Formula & Space group & System & Theory & Isotropic principal value of the elastic dipole (positive if it expands the crystal) (charge -2, Fermi level at the valence band top) [eV] \\
\hline
zinc-blende InP & F-43m & Ag on In's site, in its lowest form at each charge & DD-r²SCAN & -1.7 \\